Simulation summary

[r2SCAN+rVV10] organosilicate glass (SiCOH) with 25% of its bridges as Si-CH₂-Si (Si₃₂C₁₆O₄₈H₃₂ model), reaction Si-O + HF → Si-F + H-O of one molecule with one Si-O bond, attack on Si bonded to 4 O, cleaving one 1.62 Å bond to O that bridges 2 Si at 162°, site chosen for low product energy (remark: not checked against measurements; the glass is a bond-switching model): pre-reaction complex (PRC) formation energy from the free gas molecule and the empty glass host = -0.44 eV
[PBE0-D3(BJ) on r2SCAN+rVV10 geometries] densified amorphous SiO₂ network, reaction Si-O + HF → Si-F + H-O of one molecule with one Si-O bond, attack on Si bonded to 4 O, cleaving one 1.64 Å bond to O that bridges 2 Si at 123°, site chosen for low product energy (remark: not checked against measurements; the glass is a bond-switching model): pre-reaction complex (PRC) formation energy from the free gas molecule and the empty glass host = 0.20 eV
[r2SCAN on r2SCAN+rVV10 geometries] Si₄₄N₆₂H₂₆ supercell representing amorphous SiN:H with 20 at% H, reaction Si-H + NH3 → Si-NH2 + H2 of one molecule with one Si-H bond, attack at a single representative 1.48 Å bond, on a four-coordinate Si with H at 1.48 Å and N at 1.73, 1.74 and 1.81 Å, departing H bound to 1 Si (remark: not checked against measurements; the glass is a bond-switching model; includes a lasting rearrangement of the glass): pre-reaction complex (PRC) formation energy from the free gas molecule and the empty glass host = 0.04 eV
[PBE0-D3(BJ) on r2SCAN+rVV10 geometries] amorphous Si2N2O, reaction Si-N + HBr → Si-Br + H-N of one molecule with one Si-N bond, at one 1.72 Å bond picked for a low transition state, with the attacked Si bonded to 1 O and 3 N, and the leaving N to 3 Si at angles of 87° and 122° to the bond (remark: not checked against measurements; a learned potential made the glass): pre-reaction complex (PRC) formation energy from the free gas molecule and the empty glass host = 0.23 eV
[r2SCAN on r2SCAN+rVV10 geometries] LaAlO₃ in non-crystalline form, reaction La-O + NH3 → La-NH2 + H-O of one molecule with one La-O bond, one scissile bond of 2.28 Å selected for a low-lying transition state, with 6 O around the target La and 3 La around the leaving O, whose other bonds are at 103° and 114° to it (remark: not checked against measurements; a learned potential made the glass; other bonds change too; the search is unsure in glasses with a metal): pre-reaction complex (PRC) formation energy from the free gas molecule and the empty glass host = -0.61 eV
[PBE0-D3(BJ) on r2SCAN+rVV10 geometries] amorphous sp² network of BN, reaction B-N + HF → B-F + H-N of one molecule with one B-N bond, one scissile bond of 1.48 Å selected for a low-lying transition state, with 3 N around the target B and 3 B around the leaving N, whose other bonds are at 102° and 143° to it (remark: not checked against measurements; the glass is a bond-switching model): pre-reaction complex (PRC) formation energy from the free gas molecule and the empty glass host = -0.44 eV
[r2SCAN on r2SCAN+rVV10 geometries] AlN in non-crystalline form, reaction Al-N + H2 → Al-H + H-N of one molecule with one Al-N bond, one typical site with d(Al–N) = 1.9 Å, CN(attacked Al) = 4 N, CN(leaving N) = 4 Al, ∠Al–N–Al = 112°, 116° and 121° to this bond (remark: not checked against measurements; a learned potential made the glass; the search is unsure in glasses with a metal): pre-reaction complex (PRC) formation energy from the free gas molecule and the empty glass host = 1.28 eV
[r2SCAN+rVV10] phosphosilicate glass with one P to eight Si (modelled as Si32P4O74), reaction P=O + NH3 → P(NH2)-OH of one molecule with one P=O bond, at one 1.45 Å bond picked as typical, with the attacked P bonded to 4 O, and the double bond's O to 1 P (remark: not checked against measurements; the glass is a bond-switching model): pre-reaction complex (PRC) formation energy from the free gas molecule and the empty glass host = -0.45 eV
[r2SCAN on r2SCAN+rVV10 geometries] borophosphosilicate glass (Si₂₈B₆P₄O₇₅, B:P:Si = 3:2:14), reaction B-O + H2O → B-OH + H-O of one molecule with one B-O bond, at one 1.36 Å bond chosen for a low-energy saddle point, where the B under attack has 3 O neighbours and the leaving O has 1 B and 1 Si, its other bond lying at 160° to this one (remark: not checked against measurements; the glass is a bond-switching model): pre-reaction complex (PRC) formation energy from the free gas molecule and the empty glass host = -0.36 eV
[r2SCAN on r2SCAN+rVV10 geometries] hydrogenated amorphous silicon carbonitride (SiCN:H) with 39% H (modelled as Si36N22C28H54), reaction Si-CH3 + CH3OH → Si-OCH3 + CH4 of one molecule with one Si-CH3 bond, at one 1.87 Å bond picked as typical, with the attacked Si bonded to 1 H and 3 C, and the leaving C to 3 H and 1 Si at angles of 105°, 113° and 114° to the bond (remark: not checked against measurements; the glass is a bond-switching model): pre-reaction complex (PRC) formation energy from the free gas molecule and the empty glass host = -0.33 eV
[r2SCAN+rVV10] amorphous Zn2SiO4, reaction Si-O + H2O → Si-OH + H-O of one molecule with one Si-O bond, at one 1.66 Å bond picked as typical, with the attacked Si bonded to 4 O, and the leaving O to 2 Si and 1 Zn at angles of 120° and 121° to the bond (remark: not checked against measurements; a learned potential made the glass; other bonds change too; the search is unsure in glasses with a metal; includes a lasting rearrangement of the glass): pre-reaction complex (PRC) formation energy from the free gas molecule and the empty glass host = -0.17 eV
[r2SCAN on r2SCAN+rVV10 geometries] hydrogenated amorphous silicon carbonitride (a-SiCN:H, 21 at.% H, Si₄₆N₃₂C₂₆H₂₈ cell), reaction Si-H + NH3 → Si-NH2 + H2 of one molecule with one Si-H bond, at a representative 1.47 Å Si–H bond, with the attacked Si coordinated by 1 H, 2 N and 1 C, and the leaving H by 1 Si (remark: not checked against measurements; the glass is a bond-switching model; this glass's gap and easiest reactions may be those of defects): pre-reaction complex (PRC) formation energy from the free gas molecule and the empty glass host = 0.62 eV